First-principles data

1. CoFeGeNi (#216): DFT (r2SCAN) total magnetic moment per atom 0.0 μ_B/atom
2. GdN2NbS (#156): DFT (PBE) formation enthalpy -1.3 eV/atom